Task: estimate the DFT (PBEsol) result for ordered Mg<sub>0.5</sub>Zn<sub>0.5</sub>O [C2].
Answer: energy relative to the C2/m ordering 0.794 meV atom⁻¹